Q: What does transition-state theory on RPBE//r2SCAN+rVV10 give for the etch step (*NH)2(*O)Si(OH) + HCl(g) → (*NH)(*O)SiCl(OH) + *NH2 (HCl breaking the Si-N back bond) on NH$_2$/OH/NH-terminated a-Si$_2$N$_2$O (1.7, 3.4 and 3.4 groups/nm², respectively) (at the Si that starts bonded to O at 1.62, O at 1.66, N at 1.70 and N at 1.73 Å, whose 1.73 Å bond breaks, 1.18 nm² cell) (remark: r2SCAN+rVV10 missed its lab check on barriers; a higher saddle may lie on the way; its edge-sharing tetrahedra may be unusually reactive; one patch of a glass that a learned potential made; one site of one small amorphous model; the saddle covers only a later part of the step; the surface is metastable, as it has a lower form)?
A: The log10 reaction rate (s⁻¹ per free site, from gas, 1 Torr, 250 °C) is -4.4 and the log10 reaction rate (s⁻¹ per free site, from gas, 1 Torr, 600 °C) is -1.7.